{"compound": "ordered LaSi0.5Ge0.5", "space_group": "P2_1/m, no. 11", "method": "vdW-DF-C09", "remark": "doubtful: it includes the strain energy of another functional's geometry", "formation energy referenced to the Cmcm phases of LaGe and LaSi [meV atom⁻¹]": 8.601}